First-principles data

crystal	space group	system	functional	surface energy σ [J m-2]
PdSi (palladium silicide)	P2<sub>1</sub>3, no. 198	(001) surface, 7.2 Å thick layer	DFT (PBEsol)	0.77